Simulation summary

Calculations on an In_{Si} center in CdLi2SiO4 in Pmn2_1 (1 in 4) with PBEsol+D3(BJ) (remark: doubtful: it includes the strain energy of another functional's geometry) yield a substitution energy of 7.68 eV. With TASK, we obtain for the Zn4Sc2MgCa (10-10) surface in R-3m (6.8 Å film) a density of states within about 0.2 eV of the Fermi level of 0.528 states/eV per atom. Calculations on SnLi6Si2F18 in P3 with PBEsol+D3 (remark: doubtful: it includes the strain energy of another functional's geometry) yield a formation energy of -3.03 eV per atom. Calculations on Sn4MnTe5 in I4 with DFT (PBEsol) yield a formation energy of -0.20 eV per atom. Calculations on the NiPtFe4 (110) surface in Pmmm (4.2 Å film) with DFT-LDA yield a work function of 4.93 eV. Calculations on the SnIn2Pd2RhY3 (010) surface in Amm2 (6.6 Å film) with r2SCAN meta-GGA yield a work function of 3.25 eV. With SOGGA, we obtain for a neutral Cu vacancy (next to 4 Cu, 3 Ga, 3 Sc and 1 Zr) in ScZrCu4Ga2 in P-6m2 (32-atom cell) a density of states within about 0.4 eV of the Fermi level of 0.498 states/eV per atom. With r2SCAN meta-GGA, we obtain for a neutral S vacancy (site 7 of 7) in Mg3Zn4S7 in Cm (42-atom cell, from the pure elements) a formation energy of 4.31 eV. Calculations on P substituting for Ge (next to 2 Ge and 2 Sn) in SnGe in Cm (1 in 18) with r2SCAN meta-GGA yield a substitution energy of 0.39 eV. Calculations on NiRhMg4 in P4/mmm with HSEsol yield a calculated band gap of 0.00 eV. Calculations on BiAu4Sr4Sb in P4/m with DFT (PBEsol) yield a formation energy of -0.74 eV per atom. Calculations on the CuAg (001) surface in Cmmm (6.9 Å film) with DFT-LDA (remark: doubtful: the k-mesh, or the interpolation on it, may be too coarse) yield a density of states within about 0.2 eV of the Fermi level of 0.246 states/eV per atom. Calculations on a He_{i}^{0} center in AlGa2Ca5 in Fmmm (32-atom cell, from the pure elements) with r2SCAN+SOC (remark: doubtful: it includes the strain energy of another functional's geometry) yield a formation energy of 0.53 eV. With r2SCAN+rVV10, we obtain for the Ni2CoVSi5 (100) surface in Imm2 (3.8 Å film) an electron affinity of 4.58 eV. Calculations on In2AlSc2Y3N8 in P2/m with DFT (PBEsol) yield a volume of 12.4 Å³ per atom. Calculations on CdLiCsTe2 in I-4m2 with r2SCAN meta-GGA yield a hole mass (harmonic mean over directions) of 0.536 m_e. Calculations on the Ni2Pt (100) surface in C2/m (11.6 Å film) with r2SCAN meta-GGA yield a mean distance to the nearest neighbour of 2.512 Å, a distance between the film's outermost nuclei of 10.20 Å and a shortest distance between two atoms of 2.455 Å. With HISS+SOC, we obtain for RbCs2AsF6 in Fm-3m a calculated band gap of 6.37 eV. With r2SCAN+SOC, we obtain for La2Pt3HfGe4 in P-4m2 a density of states within about 0.4 eV of the Fermi level of 0.350 states/eV per atom. With DFT (PBEsol), we obtain for a film with its surfaces parallel to the (100) planes of Au3Lu (about 7 Å thick, with Pd for the outermost Au) a density of states within about 0.2 eV of the Fermi level of 0.389 states/eV per atom. With HISS, we obtain for Ag2SrTe2 in P-3m1 a calculated band gap of 2.11 eV. Calculations on BiScZrLa2Sb in Imm2 with r2SCAN meta-GGA yield a density of states within about 0.4 eV of the Fermi level of 1.272 states/eV per atom, a shear modulus (Hill average) of 29.19 GPa, a Young's modulus (Hill average) of 76.32 GPa, an energy of mixing from La2Sc2BiSb and La2Zr2BiSb in the I4mm structure of 27.83 meV/atom, a Poisson's ratio (Hill average) of 0.307 and a longitudinal speed of sound in a polycrystal of 3.862 km/s. With N12, we obtain for the HgTl2GeTe4 (100) surface in I-42m (12.5 Å film) an ionization energy of 4.87 eV. With SevenNet-0 (machine-learned potential), we obtain for a neutral Rb vacancy (site 2 of 2) in Rb2Li4SbBi in Pmm2 (32-atom cell, from the pure elements) a formation energy of 1.04 eV.